Simulation summary

orthorhombic ordered Mg$_{0.25}$Cd$_{0.75}$O (Amm2) by hybrid DFT (HSE06) → calculated E$_g$ (direct) 1.701 eV